First-principles data

Crystal & Space group & Case & Functional & Remark & net spin within the atom's Voronoi cell [electrons] \\
\hline
monoclinic hafnium oxide & - & Si–W defect pair (Si_Hf–W_Hf), charge 0, spin 1, about C1 symmetry, nucleus: W with 7 O at 2.03 to 2.36 Å, part of the defect and with the most spin & PBEsol on HSE06 geometries & - & 1.394 \\
4H-silicon carbide & - & Ru substitutional on Si, 4H polytype, charge +1, spin 1/2, on the hexagonal site of Si, about C1 symmetry, nucleus: Si with 4 C at 1.87 to 1.90 Å, 3.11 Å from the atom with the most spin & DD-PBE0 on HSE06 geometries & sensitive to the k-mesh & 0.011 \\
antiferrodistortive strontium titanate & - & Os substitutional on Ti, charge +3, spin 1/2, about C1 symmetry, nucleus: Ti with 6 O at 1.86 to 2.11 Å, 4.0 Å from the atom with the most spin, mean of 2 alike & r²SCAN on HSE06 geometries & some of the distortion may be the host's own & 0.002 \\
silicon (Si) & - & In–Ni defect pair (In_Si–Ni_i), charge 0, spin 1/2, about Cs symmetry, nucleus: Si with 4 Si at 2.36 Å, 5.89 Å from the atom with the most spin, mean of 2 alike & r²SCAN on HSE06 geometries & - & 0.022 \\
HfZrO4 & Pc & W on Hf's site next to a vacancy of Hf, polar orthorhombic phase, Hf and Zr in alternate (001) planes, charge -1, spin 1/2, about C1 symmetry, nucleus: W with 7 O at 1.74 to 2.30 Å, part of the defect, 3.67 Å from the atom with the most spin & DD-PBE0 on HSE06 geometries & this charge is never the stable one & -0.001 \\